Calculated properties

- α-Al2O3 (R-3c), interstitial Rh, charge 0, spin 1/2, about C1 symmetry, nucleus: Al with 5 O at 1.80 to 1.98 Å, 2.42 Å from the atom with the most spin: PBEsol on HSE06 geometries quadrupole coupling eQVzz/h of ²⁷Al 5.26 MHz, net spin on the atom (in its Voronoi cell) -0.007 electrons
- 2H-WSe2 (P63/mmc) with a substitutional Br_Se density of 6.7×10²⁰ cm⁻³ (2.08% of the Se sublattice), layered bulk, periodic dopants (q = 0), undoped r2SCAN+rVV10 cell, w/o SOC: TASK on r²SCAN+rVV10 geometries (remark: not checked against measurements) share of the conduction band edge on Br 1.7 %, spin splitting of the conduction band edge (minority minus majority) 0.022 eV